amorphous SiO2 with 4.1 OH per nm², reaction O-H* + HfCp(NMe2)3 → O-Hf(C5H5)(NMe2)2* + HNMe2 (HfCp(NMe2)3 = (cyclopentadienyl)tris(dimethylamido)hafnium) at a full inhibitor layer of 1,3-dimethylimidazol-2-ylidene (bound by IMe + H* → C5H9N2*; 0.7 per nm²), 1.45 nm² cell / HSE06-D3(BJ)//r2SCAN+rVV10 (remark: not checked against measurements; one patch of a glass that a learned potential made; the slab has a lower form) / reaction energy from the separated reactants to the adsorbed products -2.13 eV
slab model of the monoclinic Hf₀.₅Zr₀.₅O₂ (101) surface (P21/c, free-standing, 12 cation layers), Hf and Zr alternating from plane to plane, clean and uncapped / r2SCAN+rVV10 (remark: not checked against measurements; the k-mesh can miss a band edge) / Eea relative to the bulk conduction-band edge (mean of both sides) 1.92 eV
amorphous InGaZnO4 (cooled at 270 K/ps), Ga atom (bonded to 4 O; 3.78 Å from the defect) at an O vacancy (charge 0; the missing O was bonded to 1 In, 1 Ga and 2 Zn; nearest metals Ga at 1.5 Å, In at 1.9 Å, Zn at 2.2 Å, Zn at 2.5 Å and In at 3.5 Å) / LAK on r2SCAN geometries (remark: such values missed their lab check; a learned potential made the glass; the sign means little, as η is near 1) / gallium-71 quadrupolar coupling C_Q -15.4 MHz
CH₄ on an amorphous Al₂O₃ film surface with [OH] = 7.2 nm⁻², molecular adsorption, coverage 0.90 nm⁻² / RPBE-D3//r2SCAN+rVV10 (remark: not checked against measurements; one small patch, and a learned potential made the glass; the surface is metastable, as it has a lower form) / adsorption energy, defined as E(adsorbate/surface) − E(surface) − E(free adsorbate) -0.25 eV
gaseous SnI4, name: tin tetraiodide / r2SCAN-D4//ωB97X-D3(BJ) (remark: not checked against measurements; probably a little low, as the bonds to iodine come out too short) / EA_v 1.90 eV / E(neutral) − E(anion) at the anion's equilibrium geometry 2.99 eV
gas-phase reaction SiMe3(Me-amd) → SiMe2(Me-amd) + Me, Me-amd: N,N'-dimethylacetamidinato / a collision-limit estimate on PBE0-D3(BJ) (remark: not checked against measurements) / log10 of an upper bound on the high-pressure rate constant in s⁻¹ at 200 °C -18.6 / log10 of an upper bound on the high-pressure rate constant in s⁻¹ at 300 °C -12.1 / log10 of an upper bound on the high-pressure rate constant in s⁻¹ at 400 °C -7.5
amorphous phase of In-Ga-Zn-O with 4:2:3 cation stoichiometry, In atom (bonded to 5 O; to 6 O without the defect; 2.56 Å from the defect) at an O vacancy (charge +2; the missing O was bonded to 2 In, 1 Ga and 1 Zn; nearest metals Zn at 1.8 Å, Ga at 2.5 Å, In at 2.6 Å, In at 2.7 Å and Zn at 3.5 Å) / r²SCAN (remark: such values missed their lab check, which had only other elements; a learned potential made the glass; the structure isn't a minimum in HSE06) / ¹¹⁵In NQCC (C_Q) -207 MHz / quadrupolar asymmetry parameter ηQ 0.76
bare Si(100), with buckled dimers (p(2×2)), surface Si atom (bonded to 3 Si, and to O of the adsorbate; 0.3 Å below the adsorbate-free surface's top heavy atom) beside intact adsorbed AlMe2(OiPr), coverage 0.85 per nm² / r2SCAN on r2SCAN+rVV10 geometries (remark: at best metastable, as a reacted form is lower) / Bader charge on Si in the ground state 0.47 e / QTAIM charge of Si in the presence of the core hole, including the hole's charge -0.35 e
Y- and Nb-codoped o-ZrO₂ (Pca2₁), Y at 6.25% and Nb at 6.25% of the cation sublattice, stress-free, one SQS (Zr₂₈Y₂Nb₂O₆₄), homogeneous switching, polar layers become spacers and spacers become polar / DFT-LDA (remark: the same calculation in r2SCAN+rVV10 missed its lab check; real films switch at far lower fields) / intrinsic coercive field from max. dE/dP along the path, forward switching 8.8 MV/cm / Ec,int from the path's maximum slope, backward direction 10.0 MV/cm
4H-SiC, Co-for-Si substitution (Co_Si), 4H polytype, charge 0, spin 1/2, on the hexagonal site of Si, about Cs symmetry, nucleus: Si with 4 C at 1.88 to 1.89 Å, 3.12 Å from the atom with the most spin, mean of 3 alike / HSE (remark: may be spin-contaminated; the isotropic part lacks core polarization) / smallest-magnitude principal value of the ²⁹Si hyperfine tensor -22.1 MHz / middle principal silicon-29 HFC value by magnitude -23.0 MHz / largest-magnitude principal value of the ²⁹Si hyperfine tensor -27.6 MHz
bare w-ZnO(101̄0), surface O atom (bonded to 4 Zn; 1.0 Å below the surface's top heavy atom; one of 8 alike) / r2SCAN on r2SCAN+rVV10 geometries / Bader charge on O in the ground state -1.25 e / QTAIM charge of O in the presence of the core hole, including the hole's charge -0.80 e
F-43m phase of InAs with Zn-for-In substitution at 6.25% of the In positions (doping level 1.1×10²¹ cm⁻³), non-SOC calculation, ordered array of charge-neutral dopants, undoped r2SCAN+rVV10 cell parameters / TASK on r2SCAN geometries (remark: not checked against measurements) / hole Fermi energy Ev − EF of the undoped host at equal hole density in the rigid-band approximation 0.292 eV / D(EF) for rigid bands of the pure host at matched hole density 6.1e+21 per eV per cm³